First-principles data

bare Ru(0001), reaction Hf(OtBu)4 → C16H35HfO4* + H* (by C-H scission; Hf(OtBu)4 = tetrakis(tert-butoxo)hafnium) at a full inhibitor layer of (dimethylamino)trimethylsilane (bound by SiMe3(NMe2) → SiC5H14N* + ½ H2; 1.9 per nm²), less one molecule per cell,, 1.57 nm² cell by r²SCAN+rVV10 (remark: an unconfirmed saddle; the inhibitors move aside, over an unknown barrier) -> TS bond length of the reacting C–H pair 1.56 Å, TS bond length of the reacting H–Ru pair 1.67 Å, TS bond length of the reacting C–Ru pair 2.29 Å
clean tungsten (110) surface, reaction Ru(EtCp)2 → C14H17Ru* + H* (by C-H scission; Ru(EtCp)2 = bis(ethylcyclopentadienyl)ruthenium) at a full inhibitor layer of (dimethylamino)trimethylsilane (bound by SiMe3(NMe2) → SiC5H14N* + ½ H2; 2.0 per nm²), less one molecule per cell,, 1.48 nm² periodic slab model by r²SCAN+rVV10 (remark: other bonds change too) -> TS bond length of the reacting C–H pair 1.41 Å, TS bond length of the reacting H–W pair 1.82 Å, TS bond length of the reacting C–W pair 2.10 Å